BEEF-vdW predicts that the (110) surface of TiVFeCo (space group F-43m) (4.1 Å film) (remark: doubtful: it includes the strain energy of another functional's geometry) has an E_surf of 2.18 J/m².
PET-OMAD-S (machine-learned potential) gives the As2Ga3InP2(010) surface (space group Cm, no. 8) (thickness t = 6.0 Å) an E_surf of 0.73 J/m².
DFT-PBEsol gives the AsPd4(001) surface (space group P-42_1c, no. 114) (thickness t = 5.7 Å) an E_surf of 1.67 J/m².
hybrid DFT (HSE06) predicts that the Ir2Mo(001) surface (space group I4_1/amd, no. 141) (thickness t = 11.5 Å) (remark: doubtful: it includes the strain energy of another functional's geometry) has an E_surf of 3.71 J/m².
DFT (r2SCAN) predicts that the Al6Cu2Ru(0001) surface (space group P-3m1, no. 164) (thickness t = 10.2 Å) has an E_surf of 1.41 J/m².
hybrid DFT (HSE06) gives the filled beta-Mn-type Mo3NPt2(001) surface (thickness t = 3.4 Å) (remark: doubtful: it includes the strain energy of another functional's geometry) an E_surf of 2.84 J/m².
DFT (LDA) gives the CuGaPd(100) surface (space group I4mm, no. 107) (thickness t = 7.7 Å) (remark: doubtful: it includes the strain energy of another functional's geometry) an E_surf of 1.71 J/m².
r²SCAN+D3(BJ)-ATM gives the (111) surface of Ca2RuH6 (space group Fm-3m) (4.1 Å film) an E_surf of 0.71 J/m².
hybrid DFT (HSE06) gives the (110) surface of ScPd2Ga (space group Fm-3m) (11.1 Å film) (remark: doubtful: it includes the strain energy of another functional's geometry) an E_surf of 1.26 J/m².
hybrid DFT (HSE06) predicts that the AsCu4(110) surface (space group I4/m, no. 87) (thickness t = 8.2 Å) (remark: doubtful: it includes the strain energy of another functional's geometry) has an E_surf of 0.30 J/m².
rev-vdW-DF2 gives the PtSrZn(100) surface (space group P4/nmm, no. 129) (thickness t = 6.5 Å) (remark: doubtful: it includes the strain energy of another functional's geometry) an E_surf of 0.93 J/m².
DFT (LDA) predicts that the AlAuLiSc(110) surface (space group F-43m, no. 216) (thickness t = 9.0 Å) (remark: doubtful: it includes the strain energy of another functional's geometry) has an E_surf of 1.56 J/m².
optB88-vdW predicts that the AlY2(001) surface (space group Pnma, no. 62) (thickness t = 14.1 Å) (remark: doubtful: it includes the strain energy of another functional's geometry) has an E_surf of 1.40 J/m².
SevenNet-l3i5 (machine-learned potential) predicts that the Hf2O(001) surface (space group Pnnm, no. 58) (thickness t = 7.9 Å) has an E_surf of 0.74 J/m².
SevenNet-0 (machine-learned potential) predicts that the MoNb2V(110) surface (space group Fm-3m, no. 225) (thickness t = 8.9 Å) has an E_surf of 2.50 J/m².
In experiments on CdO (Fm-3m), the mean surface energy is 0.5 J/m² (rough surface enthalpy from heat of dissolution of powder, heat of solution calorimetry). DFT-PBEsol predicts that the (001) surface of CdO (space group Fm-3m) (11.8 Å film) has an E_surf of 0.68 J/m².
DFT (r2SCAN) predicts that the Au3GaMg4(110) surface (space group P4/mmm, no. 123) (thickness t = 9.3 Å) has an E_surf of 0.83 J/m².
DFT (r2SCAN) predicts that the (11-20) surface of BaZn2Al (space group R3m) (8.7 Å film) has an E_surf of 0.65 J/m².
PET-MAD-S 1.6 (machine-learned potential) predicts that the GeZr2(101) surface (space group I4/mcm, no. 140) (thickness t = 6.2 Å) has an E_surf of 1.82 J/m².
DFT-PBEsol predicts that the Cu2NbZr3(101) surface (space group P4/mmm, no. 123) (thickness t = 9.3 Å) has an E_surf of 2.08 J/m².
hybrid DFT (HSE06) predicts that the IO2PbSb(100) surface (space group Cmcm, no. 63) (thickness t = 11.5 Å) has an E_surf of 0.34 J/m².
DFT (r2SCAN) gives the HfN2Zn(110) surface (space group I-42d, no. 122) (thickness t = 6.6 Å) an E_surf of 1.82 J/m².
HISS gives the CNNb2(11-20) surface (space group P3m1, no. 156) (thickness t = 7.7 Å) (remark: doubtful: it includes the strain energy of another functional's geometry) an E_surf of 2.84 J/m².
mBEEF predicts that the (110) surface of HfAgZn (space group I4mm) (10.8 Å film) (remark: doubtful: it includes the strain energy of another functional's geometry) has an E_surf of 1.33 J/m².
DFT-PBEsol gives the Al3GaN2P2(11-20) surface (space group P3m1, no. 156) (thickness t = 7.0 Å) an E_surf of 0.57 J/m².
HISS gives the Cu3Ge(100) surface (space group I4/mmm, no. 139) (thickness t = 14.7 Å) (remark: doubtful: it includes the strain energy of another functional's geometry) an E_surf of 1.26 J/m².
PET-OMAD-S (machine-learned potential) predicts that the Al3Ir(010) surface (space group Pnma, no. 62) (thickness t = 11.5 Å) has an E_surf of 1.58 J/m².
DFT (r2SCAN) gives the LaSeSrTe(11-20) surface (space group R3m, no. 160) (thickness t = 6.6 Å) an E_surf of 0.76 J/m².
r²SCAN+D3(BJ)-ATM predicts that the Cs2F5NbORb(100) surface (space group I4mm, no. 107) (thickness t = 9.9 Å) has an E_surf of 0.36 J/m².
hybrid DFT (HSE06) predicts that the BeBr4Cu2(100) surface (space group I-42m, no. 121) (thickness t = 5.6 Å) has an E_surf of 0.08 J/m².
r²SCAN+D3(BJ)+SOC gives the (11-20) surface of IrB3 (space group P-6m2) (5.8 Å film) an E_surf of 2.34 J/m².
DFT (r2SCAN) gives the (110) surface of Cs2RuCl6 (space group Fm-3m) (3.6 Å film) (remark: doubtful: the reference from which the result counts may be unsound) an E_surf of 0.13 J/m².